Simulation summary

vdW-DF-cx gives Sr3RbAsSe2 (space group P4/mmm) (-3% biaxial (001) strain at constant perpendicular cell length) a density of states within about 0.2 eV of the Fermi energy of 0.195 states/eV per atom, an E_strain of 18.82 meV atom⁻¹ and a ⟨σ∥⟩ (tension positive) of -3.064 GPa.